Computed values

reaction NiCp2* → Ni(Cp)* + (Cp)* on Si-terminated NiSi2(111) / harmonic transition-state theory on r2SCAN+rVV10//rev-vdW-DF2 (remark: the same calculation in rev-vdW-DF2 missed its lab check on barriers; DFT didn't follow the whole path) / log10 of the forward rate coefficient in s⁻¹ at 200 °C: 7.7 / log10 of the forward rate coefficient in s⁻¹ at 300 °C: 8.7 / log10 of the forward rate coefficient in s⁻¹ at 400 °C: 9.4 / log10 of the reverse rate coefficient in s⁻¹ per surface site at 300 °C, for unit coverages of the reacting species: -8.9 / log10 of the reactive sticking probability at 300 °C: -1.6
bare MgO(100), reaction Mg* + H(Me2amd)(g) → Mg(Me2amd)* + H* (on O) (Me2amd = N,N'-dimethylacetamidinate) at a top Mg atom (originally bonded to 5 O), 1.41 nm² cell / ωB97M-V//r2SCAN+rVV10 (remark: not checked against measurements; a state may be metastable) / reaction energy ΔE for taking up the ligand: -0.87 eV
reaction VOCl3(g) + SiH4(g) → VO(SiH3)Cl2(g) + HCl(g) / transition-state theory with Eckart tunneling on PW6B95-D3(BJ)//ωB97X-D3(BJ) (remark: not checked against measurements) / log10 of the high-pressure-limit rate constant (cm³ molecule⁻¹ s⁻¹) at 100 °C: -34.3 / log10 of the high-pressure-limit rate constant (cm³ molecule⁻¹ s⁻¹) at 200 °C: -29.7 / log10 of the high-pressure-limit rate constant (cm³ molecule⁻¹ s⁻¹) at 300 °C: -26.6 / log10 of the high-pressure-limit rate constant (cm³ molecule⁻¹ s⁻¹) at 400 °C: -24.5
aqueous conversion of [Ni(C2O4)2(H2O)2]²⁻ (octahedral, triplet, ligand bound by 4 carboxyl O) to [Ni(C2O4)2]²⁻ (square planar, singlet, ligand bound by 4 carboxyl O), balanced by liquid water; ligand, in any protonation state: oxalate / PBE0-D3(BJ)/SMD//B3LYP-D4 with no outer waters (remark: not checked against measurements) / ΔG° at 25 °C: 58.9 kJ/mol
otherwise H-terminated Si(001)-(2×1), reaction SiH3Cl(g) → SiH2Cl* + H* (dissociative adsorption; SiH2Cl goes to the Ge atom and H to the Si atom) at the two atoms of one dimer (bare Si and bare Ge), in-plane supercell area 2.36 nm² / transition-state theory on ωB97M-V//r2SCAN+rVV10 (remark: r2SCAN+rVV10 missed its lab check on barriers) / log10 of the rate constant in s⁻¹ from the adsorbed state at 800 °C: 10.9 / log10 of the rate constant in s⁻¹ from the adsorbed state at 1000 °C: 11.1
MoO2I2* + Si* → MoO2I* + SiI* on Mo(110) / optB88-vdW//rev-vdW-DF2 (remark: this method puts whole depositions too far uphill; a bond is so stretched that an adsorbate may be little more than its pieces) / reaction energy for separately adsorbed reactants and products: 0.88 eV
elemental silicon (Si) (Fd-3m), under uniaxial tension along [211], all other stress components relaxed / r²SCAN / strain perpendicular to both the pulling direction and [01-1] at 15% axial extension: -2.3 % / strain perpendicular to both the pulling direction and [01-1] at 17.5% axial extension: -2.6 % / strain perpendicular to both the pulling direction and [01-1] at 20% axial extension: -3.0 % / strain perpendicular to both the pulling direction and [01-1] at 22.5% axial extension: -3.3 % / strain perpendicular to both the pulling direction and [01-1] at 25% axial extension: -3.6 %
baddeleyite-type hafnium dioxide, copper atom occupying a hafnium lattice site, total magnetic moment 2 μB for q = -1 and 1 μB for q = -2, metastable configuration at q = -1 / HISS (remark: the host also self-traps holes; such values missed their lab check) / vertical emission energy for radiative hole capture at charge state -2: 0.43 eV / optical ionization energy (vertical) for hole detrapping from charge -1: 3.41 eV
gas-phase dissociation EtCHO⁺ → C2H5 + HCO⁺, parent molecule: propanal / ωB97M-V//ωB97X-D3(BJ) (remark: not checked against measurements) / ΔE_diss(0 K): 1.89 eV
interstitial H in amorphous Ga-Zn-O with an Ga/Zn atomic ratio of 1/2, sample-averaged / DD-PBE0 + transition-state theory with r2SCAN prefactors (remark: a learned potential made the glass; the activation energy is too high, to judge by measurements) / E_a of defect diffusion in charge state +1, 100–400 °C: 1.37 eV
substitutional chlorine impurity (Cl_O) in an amorphous oxide of Ga and Zn in the atomic ratio 1:5, at the oxygen site with four zinc nearest neighbours at 1.82, 2.05, 2.12 and 2.18 Å prior to defect formation / HSE06 (remark: a learned potential made the glass; not checked against measurements; one site in one model; in a larger cell the conduction band may take its electrons) / (+1/−1) transition level below the conduction band: -0.24 eV
gas-phase ion-pair formation e⁻ + AsH(iPr) → AsH⁻ + iPr⁺ + e⁻ / CCSD(T)//ωB97X-D3(BJ) (remark: not checked against measurements) / thermochemical threshold E_th(0 K): 8.65 eV
TaBr5* + SiCl3* → TaBr4* + SiBrCl3* on TaSi2(10-12) (Si termination) / harmonic transition-state theory on rev-vdW-DF2 (remark: this method missed its lab check on barriers; the surface itself rearranges; the barrier may be far too high, as the path may not begin at the reactant's lowest pose; only an estimate, as no saddle converged) / log10 of the forward reaction rate per site in s⁻¹ at unit coverages and 200 °C: 2.2 / log10 of the forward reaction rate per site in s⁻¹ at unit coverages and 300 °C: 4.1 / log10 of the forward reaction rate per site in s⁻¹ at unit coverages and 400 °C: 5.4 / log10 of the reverse rate coefficient in s⁻¹ per surface site at 300 °C, for unit coverages of the reacting species: 6.8
CH3C(C)C(C)CH2* + O* → CH3C(C)C(C)CH* + OH* on Ru(10-11) / RPBE//rev-vdW-DF2 / reaction barrier referenced to the separately adsorbed reactants: 1.92 eV
the gas-phase dissociation Nb(O)H → NbH + O / r2SCAN-D4//ωB97X-D3(BJ) (remark: not checked against measurements) / bond cleavage energy at 0 K: 7.60 eV
aqueous cleavage of the P-O bond of [PH(O)2-OPH(O)2]²⁻ by water, associative pathway in pure water, 3 extra explicit H2O / r2SCAN-D4/SMD//B3LYP-D4 (remark: this method missed its lab check; in ωB97M-V/SMD it lies below a neighboring minimum, so is no barrier from that side; continuum solvation is poor at so high a charge) / ΔG‡(TS2) with respect to the separated reactants for P–O bond scission at 25 °C: 90.8 kJ/mol
aluminium nitride (AlN) (P63mc), (0001) I1 intrinsic stacking fault, ε_⊥ = −3% (tension positive), energies as enthalpies at the resulting constant normal stress / PBEsol on r2SCAN geometries (remark: not checked against measurements) / fault energy per unit area: 153 mJ/m²
CaPd5 (P6/mmm) / RPBE (remark: not checked against measurements) / spin-summed Fermi surface area: 30.7 Å⁻² / ⟨v_F⟩: 4.39 ×10⁵ m/s / N(E_F): 0.993 states/(eV atom)
a-InGaZnO (In:Ga:Zn = 2:1:3), In atom (neighbours O at 2.11, 2.23, 2.24, 2.25 and 2.62 Å; H at 1.73 Å; nearest metal Ga at 3.12 Å; 1.73 Å from the defect) at interstitial H (charge -1; as H on metal; nearest metals In at 1.7 Å, Ga at 2.6 Å, Zn at 2.7 Å, Ga at 2.8 Å and Zn at 3.1 Å) / r²SCAN (remark: such values missed their lab check, which had only other elements; a learned potential made the glass; usually not the lowest form at this charge; includes a lasting rearrangement of the glass) / ¹¹⁵In quadrupolar coupling constant C_Q: -470 MHz / EFG asymmetry parameter η: 0.39
CO adsorbed on Ir(111) precovered with 3.9 CO per nm², 1.03 nm² cell / rev-vdW-DF2 / Bader charge on the adsorbate (net): -0.12 e / adsorption-induced work function change: 0.07 eV / highest harmonic vibrational frequency of the adsorbate: 2000 1/cm
α-calcium difluoride, oxygen atom occupying a fluorine lattice site / HSE06 (remark: not checked against measurements) / emission FWHM at 300 K for electron capture in charge state 0: 0.82 eV
elemental tantalum (Ta) (Im-3m), hydrostatic tensile loading / r²SCAN / triaxial stiffness 3B (3 times the bulk modulus of elasticity): 608 GPa
amorphous In-Ga-Zn oxide (In:Ga:Zn = 2:1:1), O atom (bonded to 2 In and 1 Zn; 2.59 Å from the defect) at an O vacancy holding one H (charge +1; as H on metal; the missing O was bonded to 3 In and 1 Zn; nearest metals Zn at 1.9 Å, In at 2.2 Å, In at 2.4 Å, In at 2.6 Å and In at 3.5 Å) / HSE06 on r2SCAN geometries (remark: such values missed their lab check; a learned potential made the glass) / ¹⁷O quadrupolar coupling constant C_Q: 5.13 MHz
gaseous SbH2F, name: fluorodihydridoantimony / ωB97X-D3(BJ) / distance from central Sb to ligand H: 1.707 Å / Sb-F internuclear distance: 1.922 Å / bond angle ∠(F–Sb–H): 94 deg / θ(H–Sb–H): 91 deg
a-InGaZnO4 model prepared by cooling at 270 K/ps, Zn atom (bonded to 4 O; 2.64 Å from the defect) at an O vacancy (charge 0; the missing O was bonded to 1 In, 1 Ga and 2 Zn; nearest metals Ga at 1.5 Å, Zn at 1.8 Å, In at 2.3 Å, Zn at 2.6 Å and Ga at 3.4 Å) / LAK on r2SCAN geometries (remark: such values missed their lab check; a learned potential made the glass; the structure isn't a minimum in HSE06; includes a lasting rearrangement of the glass) / C_Q(⁶⁷Zn): 42.7 MHz
Au substituting for Ta in amorphous Ta50C25N25, site-averaged / r²SCAN (remark: not checked against measurements; a learned potential made the glass; some hops don't start from their lowest state; some hops differ from the host atom's; only 1 site gave a value; sites were chosen for an easy hop of the host's atom) / vacancy-mechanism activation energy referenced to Ta self-diffusion, ΔE_m − E_b with E_b positive for attraction: -1.30 eV
reaction SiH2Br* → SiH2* + Br* on Si-terminated ZrSi2(021) (axes c < a < b) / rev-vdW-DF2 (remark: not checked against measurements) / reaction energy for separately adsorbed reactants and products: -0.70 eV
gas-phase dissociative ionization e⁻ + SiMe(OMe)3 → Si(OMe)3⁺ + CH3 + 2 e⁻ / B2GP-PLYP-D3(BJ)//ωB97X-D3(BJ) (remark: not checked against measurements) / thermochemical threshold E_th(0 K): 10.03 eV
Li2AgSn (Fm-3m), at the r2SCAN equilibrium geometry / LAK + Boltzmann transport with a constant mean free path (remark: the same calculation in r2SCAN missed its lab check; the lattice has imaginary phonons at 295 K in one or more functionals) / ordinary R_H (295 K, B → 0): 0.963 ×10⁻¹⁰ m³/C
gas-phase dissociative electron attachment e⁻ + AlH2(SMe) → AlH(SMe)⁻ + H / ωB97M-V//ωB97X-D3(BJ) (remark: not checked against measurements) / thermochemical threshold E_th(0 K): 2.05 eV
gas-phase abstraction reaction of H atoms with SiH2I2 to give SiHI2 and H2 / transition-state theory with Eckart tunneling on ωB97M-V//ωB97X-D3(BJ) / log10 of the per-collision reaction probability at 100 °C in the high-pressure limit: -3.2 / log10 of the per-collision reaction probability at 200 °C in the high-pressure limit: -2.8 / log10 of the per-collision reaction probability at 300 °C in the high-pressure limit: -2.6 / log10 of the per-collision reaction probability at 400 °C in the high-pressure limit: -2.4
gaseous CoH2Cl, name: chlorodihydridocobalt / binary-encounter-Bethe (BEB) theory on Hartree-Fock orbitals with an ωB97M-V threshold (remark: not checked against measurements; its ionization threshold is unsure; Hartree-Fock's electronic state may differ from DFT's; a ground state's spin is unsure; a species has a lower, rearranged form) / total electron impact ionisation cross-section at 70 eV: 8.05 Å² / total electron impact ionisation cross-section at 100 eV: 7.82 Å² / total electron impact ionisation cross-section at 200 eV: 6.36 Å² / total electron impact ionisation cross-section at 500 eV: 3.91 Å² / total electron impact ionisation cross-section at 1000 eV: 2.44 Å²